When the (103) surface of AgBS2 (I-42d) (ending in S over B, from the bulk band edges) is calculated with HSE06, the VBM depth below vacuum is 6.7 eV.